DFT results

At the PBE0-D3(BJ)//ωB97X-D3(BJ) level, the insertion reaction ZrF4 + SiH2 → Zr(SiH2F)F3 in the gas phase (remark: the same calculation in ωB97M-V missed its lab check on activation energies) shows an enthalpy of the singlet transition state for step 2 of 2 relative to the separated reactants at 298 K of -118.4 kJ mol⁻¹.

At the RPBE level, diffusion of the interstitial H along the Σ3 (111)[1-10] symmetric tilt grain boundary in CsCl-type RuAl (remark: not checked against measurements) shows a segregation energy relative to the same defect in bulk RuAl (negative = favourable) of -0.06 eV.

According to DFT-r2SCAN, a substitutional nitrogen impurity (N_O) in amorphous In-Ga-Zn-O of composition In:Ga:Zn = 2:1:3 (on a fourfold-coordinated O site with In neighbors at 2.19, 2.22, 2.23 and 2.25 Å in the defect-free host) (remark: a learned potential made the glass; not checked against measurements, and a related check on crystals missed; one site in one model) has a (+/−) level relative to the valence band maximum of 0.73 eV.

According to DFT-r2SCAN, a free-standing (100) slab, 1.7 nm thick, of CuAl2 in I4/mcm ([010] transport at 300 K, 17-atomic-layer slab with two Al-terminated surfaces, each cleaved 1.09 Å above the underlying Al layer) (remark: not checked against measurements) has a ballistic electrical conductance per unit width with a rigid -0.2 eV shift of the Fermi level of 15.7 G₀/nm, a ballistic electrical conductance per unit width with a rigid -0.1 eV shift of the Fermi level of 16.1 G₀/nm, a ballistic electrical conductance per unit width with a rigid +0.1 eV shift of the Fermi level of 18.1 G₀/nm and a ballistic electrical conductance per unit width with a rigid +0.2 eV shift of the Fermi level of 18.0 G₀/nm.

At the ωB97X-D3(BJ) level, an intermediate of the gas-phase silylation Ru(EtCp)2 + SiH4 → Ru(EtCp)(SiH3) + EtCpH (singlet, whose only reacting bonds are the old Ru-C and the new Ru-Si; EtCpH: 1-ethylcyclopentadiene) shows a relative entropy at 298 K and 1 bar (vs. separated reactants) of -138.6 J/(mol K), a r(Ru–H) for the extra bond linking the two reactants of 1.58 angstrom, a Ru-H MBO (additional reactant–reactant bond) of 0.74 and a q_Hirshfeld (first reactant fragment) of 0.23 e.

At the r2SCAN on HSE06 geometries level, Mg on Al's site next to interstitial H in α-Al2O3 in R-3c (charge +1, spin 1/2, about C1 symmetry, nucleus: Al with 6 O at 1.85 to 1.95 Å, 1.92 Å from the atom with the most spin) (remark: this charge is never the stable one) shows a ²⁷Al CQ of 3.34 MHz and an atomic spin population (Voronoi partitioning) of -0.005 electrons.

At the PBEsol ΔSCF on r2SCAN geometries level, a vacancy of P in zinc-blende InP in F-43m (charge -1, atom: P with 4 In at 2.55 to 2.59 Å, 4.2 Å from the defect) (remark: such values missed their lab check, which had only other elements; one k-point can split like atoms by about 0.3 eV) shows a P 2p core-level binding energy shift from the defect-free crystal of -0.39 eV.

According to PBE0-D3(BJ)//ωB97X-D3(BJ), the entrance complex for the Zn(CH3CH)(C2H5) + CH4 abstraction channel of the gas-phase Zn(C2H5)2 + CH3 reaction (doublet state) (remark: not checked against measurements) has a relative enthalpy ΔH at 298 K (isolated reactants taken as zero) of -14.4 kJ mol⁻¹.

According to HSE06 (partly with r2SCAN force constants) + T-matrix and Boltzmann transport, Zn_{Zr} in m-ZrO2 ([defect] = 1×10²⁰ cm⁻³, q = -2, ignoring scattering from mobile carriers) (remark: the same calculation in r2SCAN missed its lab check on dopants that give free carriers; the host's anharmonic force constants fit less well than usual) has a mean inverse phonon lifetime at 1.5 THz from the defect mass difference alone of 0.038 ns⁻¹, a mean inverse phonon lifetime at 2 THz from the defect mass difference alone of 0.12 ns⁻¹, a mean inverse phonon lifetime at 3 THz from the defect mass difference alone of 0.83 ns⁻¹, a mean inverse phonon lifetime at 4 THz from the defect mass difference alone of 3.2 ns⁻¹, a mean inverse phonon lifetime at 6 THz from the defect mass difference alone of 12 ns⁻¹ and a mean inverse phonon lifetime at 8 THz from the defect mass difference alone of 12 ns⁻¹.

According to ωB97M-V//ωB97X-D3(BJ), gaseous Zn(NEtMe) (name: (ethylmethylamido)zinc) (remark: the ion is at best metastable) has a cation energy change on optimisation from the neutral molecule's geometry of -0.21 eV.

At the PBE0-D3(BJ)//ωB97X-D3(BJ) level, the gas-phase dissociation SiMe2(NC4H8) → SiMe(NC4H8) + CH3 (ligand: pyrrolidino) (remark: not checked against measurements) shows a bond cleavage energy at 0 K of 2.17 eV.

At the B3LYP-D4/C-PCM level, the first transition state in the aqueous cleavage of the Si-O bond of SiF3-OSi(OH)3 (a cluster model of SiO2) by HO2⁻ (keeping its O-O bond) (3 further explicit waters, etchant at 1 mol/L, associative path; at this point: Si-O forms) shows a Si(central)–O(leaving) bond length of 1.590 angstrom, an imaginary frequency magnitude of 135 cm^-1, a r(Si–O, forming) of 2.218 angstrom and an entering group–reaction centre–leaving group angle of 89 °.

According to r2SCAN-D4/SMD//B3LYP-D4, the aqueous oxidation of the Si-Si bond of SiH(GeH3)2-SiH3 (a cluster model of SiGe) by peracetic acid (extra explicit H2O: 3, etchant: 1 mol/L, mechanism: one-step oxidation) (remark: this method missed its lab check) has a complexation free energy at 25 °C (reactant complex minus separated reactants) of 25.0 kJ mol⁻¹, a Gibbs energy of the transition state relative to the separated reactants (2 Si-O bonds form, Si-Si breaks, O-O breaks and 2 H transfers, 25 °C) of 74.1 kJ/mol and a Gibbs free energy change from the separated reactants to the product complex at 25 °C of -441.5 kJ mol⁻¹.

According to r2SCAN+rVV10, the etch step HF(g) → F (on 1 Ti) + H (on 1 O) (HF splitting its H-F bond, starting over Ti and O) on clean (110) facet of rutile-structured TiO2 (1.15 nm² surface cell) (remark: sensitive to the slab's thickness) has a change in zero-point energy from the separated reactants to the product of 0.09 eV.

According to scalar-relativistic r2SCAN, an isolated pair of neutral S and Sc atoms (lowest electronic state found, the interaction energy over the bare nuclei's repulsion) (remark: not checked against measurements) has a screening function at an interatomic distance of 0.45 Å of 0.0947, a screening function at an interatomic distance of 0.5 Å of 0.0791, a screening function at an interatomic distance of 0.6 Å of 0.0574, a screening function at an interatomic distance of 0.7 Å of 0.0433, a screening function at an interatomic distance of 0.8 Å of 0.0319 and a screening function at an interatomic distance of 0.9 Å of 0.0223.

According to r2SCAN+rVV10, a polar o-phase (Pca21) HfO2 (111) film with 5 layers of metal ions and vacuum on both sides (polarized along c, with Cl⁻ and H⁺ adsorbed on the positive and negative surfaces respectively, each at a coverage of 1 per 45 Å²) (remark: not checked against measurements; sensitive to the arrangement of H; the k-mesh can miss a band edge) has an ionization potential (IP) on the positive-polarization side of 7.28 eV, an E_vac − E_VBM at the negative polar surface of 5.87 eV, an electron affinity χ of the positively poled surface of 3.06 eV, an electron affinity of the negative polar surface of 1.65 eV and a computed band gap Eg (counting any surface states) of 4.22 eV.

According to transition-state theory on r2SCAN+rVV10, the reaction Mo(cht)(CO)3 → Mo(cht)(CO)3* (between the inhibitors; Mo(cht)(CO)3 = tricarbonyl(cycloheptatriene)molybdenum) at a full inhibitor layer of bis(dimethylamino)dimethylsilane (bound by SiMe2(NMe2)2 → SiC4H12N* + C2H6N*; 1.3 per nm²) on bare W(110) (1.48 nm² cell, gas at 10 Pa) (remark: not checked against measurements; from a constrained structure, not a true saddle; the inhibitors move aside, over an unknown barrier; the top may be a constrained point on the way into the layer; with estimated vibrations) has a log10 of the frequency factor for reaction of the adsorbed molecule in s⁻¹ at 250 °C of 9.3 and a log10(k/s⁻¹) from the adsorbed state at 250 °C of -2.0.

According to DFT-r2SCAN, interstitial H in diamond-cubic Ge in Fd-3m (at the measured lattice, charge +1) has a Ge Bader charge averaged over 2 atoms located 1.7 Å from the center of the defect of 0.20 e, a Ge Bader charge averaged over 6 atoms located 3.2 Å from the center of the defect of 0.00 e and a Ge Bader charge averaged over 7 atoms located 4.2 Å from the center of the defect of 0.01 e.

At the PBEsol (partly with r2SCAN force constants) + T-matrix and Boltzmann transport level, N_{O} in α-Ga2O3 (q = -1, defect density 1×10²⁰ cm⁻³, without phonon-carrier scattering, orientational average) (remark: the same calculation in r2SCAN missed its lab check on dopants that give free carriers; the defect's scattering is probably a little low) shows a decrease in the lattice contribution to the thermal conductivity at room temperature of 2.1 % and a 1/κ_defective − 1/κ_pristine at room temperature of 1.4 m K/kW.

At the scalar-relativistic LDA level, an isolated neutral In–Au atom pair (lowest-energy state found, with respect to the isolated atoms) (remark: not checked against measurements) shows a potential energy of interaction with the atoms 1.5 Å apart of 33.78 eV, a potential energy of interaction with the atoms 1.6 Å apart of 20.24 eV, a potential energy of interaction with the atoms 1.8 Å apart of 5.600 eV, a potential energy of interaction with the atoms 2 Å apart of -0.557 eV, a potential energy of interaction with the atoms 2.2 Å apart of -2.991 eV and a potential energy of interaction with the atoms 2.4 Å apart of -3.788 eV.

According to r2SCAN+rVV10, single Cu atom on free-standing monolayer 1H-MoSe2 with one Se of the top layer substituted by O (at its adsorption site for approach from above) has a Bader charge of Cu of 0.41 e, a site-projected moment of Cu (Hirshfeld scheme) of 0.31 Bohr magnetons, a total spin magnetic moment of 1 Bohr magnetons, a nearest-neighbor Cu–O distance of 2.01 angstrom, a nearest-neighbor Cu–Se distance of 2.41 angstrom and a nearest-neighbor Cu–Mo distance of 2.71 angstrom.

According to ωB97M-V/SMD//B3LYP-D4 with no outer waters, [Zn(C3H4N2)(OH)(H2O)3]⁺ dissolved in water (trigonal bipyramidal, singlet, ligand bound by 1 ring N, protonated at ring N; ligand, in any protonation state: pyrazole) has a Wiberg bond index (WBI) for Zn–N(ligand ring) of 0.19, a Wiberg bond order of the Zn–hydroxide bond of 0.26, a lowest Zn–O(H2O) WBI of 0.07 and a highest WBI among the Zn–H2O bonds of 0.11.

According to ωB97M-V//r2SCAN+rVV10, H2 adsorbed on a full inhibitor layer of 1,2,4-triazole (bound by triazole + NH2* → C2H2N3* + NH3; 3.4 per nm²) on amorphous Si3N4 with 4.3 NH2 and 4.3 NH per nm² (1.16 nm² cell) (remark: r2SCAN+rVV10 missed its lab check on layers' densities and losses; one patch of a glass that a learned potential made; the slab has a lower form) has a molecular adsorption energy (negative if bound) of -0.14 eV.

According to rev-vdW-DF2, a 3-layer stack of BN in Ab Ca Ab stacking (planes listed from the bottom, A/B/C for anions, vertical displacement field given as D/ε0, positive values point upward, atomic coordinates frozen) (remark: not checked against measurements) has a computed band gap Eg under a -0.4 V/nm external electric field of 4.391 eV, a computed band gap Eg under a 0 V/nm external electric field of 4.399 eV and a computed band gap Eg under a 0.4 V/nm external electric field of 4.391 eV.